ordered Cd0.75Hg0.25Se0.75Te0.25 in P3m1, #156 / PET-OMAD-S (machine-learned potential) (remark: without LO-TO splitting) / highest Γ-point phonon frequency 185 cm⁻¹